First-principles data

formula; space group; system; functional; remark; result
Ba2IrNiZn6; #166; (11-20) facet, d_slab = 6.6 Å; r2SCAN meta-GGA; -; near-Fermi-level density of states (DOS, window half-width ≈ 0.2 eV) 0.498 states/eV per atom
La2NiSb; #62; (0 1 0) facet, d_slab = 11.2 Å; HSE12s; -; near-Fermi-level density of states (DOS, window half-width ≈ 0.2 eV) 0.670 states/eV per atom
La6RhCo; #148; (10-10) facet, d_slab = 9.7 Å; HSE06 hybrid DFT; -; near-Fermi-level density of states (DOS, window half-width ≈ 0.2 eV) 0.878 states/eV per atom
Ta7Mo; #139; (1 0 0) facet, d_slab = 4.6 Å; DFT (PBEsol); -; near-Fermi-level density of states (DOS, window half-width ≈ 0.2 eV) 1.345 states/eV per atom
Y6AlTe2; #189; (10-10) facet, d_slab = 21.3 Å; r2SCAN+SOC; -; near-Fermi-level density of states (DOS, window half-width ≈ 0.2 eV) 1.156 states/eV per atom
MgPd5Zn2; #139; (1 0 0) facet, d_slab = 10.2 Å; vdW-DF-C09; -; near-Fermi-level density of states (DOS, window half-width ≈ 0.2 eV) 0.212 states/eV per atom
MgZr2Ir3; #123; (1 0 1) facet, d_slab = 12.4 Å; r2SCAN+SOC; -; near-Fermi-level density of states (DOS, window half-width ≈ 0.2 eV) 0.470 states/eV per atom
Pt2ZnGe2; -; (11-20) film, about 9 Å thick (on the ordered crystal's own axes), with Pd for the outermost Pt; HISS; -; near-Fermi-level density of states (DOS, window half-width ≈ 0.2 eV) 0.230 states/eV per atom
L21 ScPd2Ga; -; -; LDA (VWN); -; "near-Fermi-level density of states (DOS, window half-width ≈ 0.2 eV) 0.494 states/eV per atom; Fermi-surface average of vF 6.215 10⁵ m/s"
TiSe; #187; (11-20) facet, d_slab = 8.4 Å; HSE06 hybrid DFT; -; near-Fermi-level density of states (DOS, window half-width ≈ 0.2 eV) 0.322 states/eV per atom
Au3CuIn; P21/c; (001) surface, 16.6 Å film; HISS; doubtful; near-Fermi-level density of states (DOS, window half-width ≈ 0.2 eV) 0.214 states/eV per atom
RhAg2Zn5; I4/mmm; (100) surface, 7.8 Å film; DFT (PBEsol); doubtful; near-Fermi-level density of states (DOS, window half-width ≈ 0.2 eV) 0.277 states/eV per atom
Zr2GaC; #160; (11-20) facet, d_slab = 8.2 Å; r2SCAN meta-GGA; -; near-Fermi-level density of states (DOS, window half-width ≈ 0.2 eV) 0.571 states/eV per atom
PdAuIn4; #123; (1 0 1) facet, d_slab = 11.1 Å; r2SCAN meta-GGA; -; near-Fermi-level density of states (DOS, window half-width ≈ 0.2 eV) 0.457 states/eV per atom
Ti6NO2; #162; (11-20) facet, d_slab = 5.1 Å; MGGAC; -; near-Fermi-level density of states (DOS, window half-width ≈ 0.2 eV) 1.195 states/eV per atom
Sc5Co4Cu; P4/mmm; (101) surface, 12.0 Å film; HSE12s; -; near-Fermi-level density of states (DOS, window half-width ≈ 0.2 eV) 0.324 states/eV per atom
Ba3Sr2Pd; #71; (0 1 0) facet, d_slab = 9.3 Å; DFT (PBEsol); -; near-Fermi-level density of states (DOS, window half-width ≈ 0.2 eV) 1.054 states/eV per atom
Ba3Ag2Sn2; -; (001) film, about 8 Å thick (on the ordered crystal's own axes), with Pb for the outermost Sn; rev-vdW-DF2; -; near-Fermi-level density of states (DOS, window half-width ≈ 0.2 eV) 1.001 states/eV per atom
Ru2CoNi2Al5; #99; (1 1 0) facet, d_slab = 8.3 Å; OFR2; -; near-Fermi-level density of states (DOS, window half-width ≈ 0.2 eV) 0.541 states/eV per atom
Ta4Co5; #139; -; r2SCAN meta-GGA; -; near-Fermi-level density of states (DOS, window half-width ≈ 0.2 eV) 0.961 states/eV per atom
LaAuZn2Si; #44; (0 1 0) facet, d_slab = 12.7 Å; HSE06 hybrid DFT; -; near-Fermi-level density of states (DOS, window half-width ≈ 0.2 eV) 0.343 states/eV per atom
Hf2MoSi2; P4/mbm; (101) surface, 11.4 Å film; r2SCAN meta-GGA; -; near-Fermi-level density of states (DOS, window half-width ≈ 0.2 eV) 0.459 states/eV per atom
Sc2Cu2In; #127; (1 0 0) facet, d_slab = 10.7 Å; r2SCAN+D3(BJ)+SOC; -; near-Fermi-level density of states (DOS, window half-width ≈ 0.2 eV) 0.864 states/eV per atom
CaPd4In2; -; (100) thin film, ≈12-Å-thick layer with the outermost Ca substituted by Sr, indices in the ordered crystal's lattice basis; r2SCAN meta-GGA; -; near-Fermi-level density of states (DOS, window half-width ≈ 0.2 eV) 0.348 states/eV per atom